DFT results

- Tm3PmNa4Te8 (space group R-3m, rhombohedral): r2SCAN+rVV10 Tm–Te nearest-neighbor distance 3.05 angstrom, Pm–Te nearest-neighbor distance 3.12 angstrom, Na–Te nearest-neighbor distance 3.15 angstrom
- CaK2I4 (space group Pbam, orthorhombic): r2SCAN+rVV10 Ca–I nearest-neighbor distance 3.08 angstrom, K–I nearest-neighbor distance 3.45 angstrom
- YbCaRb2Sb2 (space group P-4m2, tetragonal): r2SCAN+rVV10 Ca–Sb nearest-neighbor distance 3.14 angstrom, Yb–Sb nearest-neighbor distance 3.14 angstrom, Rb–Sb nearest-neighbor distance 3.71 angstrom
- CsSbSO4F2 (space group Pna2_1, orthorhombic): r2SCAN meta-GGA S–O nearest-neighbor distance 1.45 angstrom, Sb–F nearest-neighbor distance 1.93 angstrom, Cs–F nearest-neighbor distance 3.03 angstrom
- MnCo3Zn2 (space group Cmmm): r2SCAN meta-GGA Co–Zn nearest-neighbor distance 2.46 angstrom, Mn–Co nearest-neighbor distance 2.49 angstrom
- Ni2SrB2N (space group I4/mmm, tetragonal): r2SCAN meta-GGA B–N nearest-neighbor distance 1.43 angstrom, Ni–B nearest-neighbor distance 2.14 angstrom, Sr–N nearest-neighbor distance 2.56 angstrom
- Sn5As4P (space group I4/mmm): r2SCAN meta-GGA Sn–P nearest-neighbor distance 2.77 angstrom, Sn–As nearest-neighbor distance 2.84 angstrom
- RhAu2Zn8 (space group C2/m): r2SCAN meta-GGA shortest Zn–Zn bond length 2.54 angstrom, Rh–Zn nearest-neighbor distance 2.55 angstrom, Au–Zn nearest-neighbor distance 2.66 angstrom
- ZrFeBr6 (space group C2/c, monoclinic): r2SCAN+U+rVV10 Zr–Br nearest-neighbor distance 2.61 angstrom, Fe–Br nearest-neighbor distance 2.63 angstrom
- RuLiRb2Br6 (space group C2/m, monoclinic): r2SCAN+rVV10 Ru–Br nearest-neighbor distance 2.52 angstrom, Li–Br nearest-neighbor distance 2.66 angstrom, Rb–Br nearest-neighbor distance 3.56 angstrom
- CrHP2O7·7H2O (space group P-1, triclinic): r2SCAN+U+rVV10 H–O nearest-neighbor distance 0.98 angstrom, P–O nearest-neighbor distance 1.50 angstrom, Cr–O nearest-neighbor distance 1.96 angstrom
- BaAu2GaAl (space group I-4m2): r2SCAN meta-GGA Au–Al nearest-neighbor distance 2.61 angstrom, Au–Ga nearest-neighbor distance 2.61 angstrom, Ba–Au nearest-neighbor distance 3.55 angstrom